Simulation summary

trigonal F6Li2Zr(10-11) surface, d_slab = 12.6 Å
functional: PBEsol
ionization potential: 9.8 eV

Ag6CsRbSTe3 (Cm, No. 8)
functional: PBEsol
isotropic shear modulus μ (Hill approximation): 7.31 GPa
E_Hill: 18.43 GPa
energy relative to the composition-weighted average of CsRbAg6Te4 and CsRbAg6S4 in their C2/m forms: 1.048 meV per atom
Poisson's ratio (Hill): 0.260
vL (polycrystal): 2.077 km s⁻¹
isotropic aggregate VS: 1.183 km s⁻¹

Ga3SSeTe (Cm, No. 8), two-dimensional structure, 2L
functional: HSE06+D3
remark: doubtful
electron affinity (EA): 3.4 eV

Cu3TaZn2 (P4/mmm, No. 123), Zn_{Cu} (q = 0) (14-fold site), 24-atom supercell, referenced to the pure elements
functional: vdW-DF-C09
remark: doubtful: it includes the strain energy of another functional's geometry
ΔEf: 0.1 eV

MnRu5 (P2/m)
functional: PBEsol+DMFT
largest long-lived d-shell local moment in the paramagnetic state: 1.731 Bohr magnetons
instantaneous d-shell moment (maximum over sites): 2.638 Bohr magnetons
mass enhancement m*/m: 2.049

Co5Ir7 (Cmmm)
functional: HSEsol
remark: doubtful: the cell isn't fully relaxed
computed energy band gap: 0.0 eV

Co2Fe4NiPt (P4/mmm, No. 123)
functional: PBEsol
lattice parameter a: 5.133 Å
lattice constant c: 3.494 Å

Cu3RuY4(110) surface (P4/mmm, No. 123), d_slab = 4.8 Å
functional: HSE06
computed energy band gap: 0.0 eV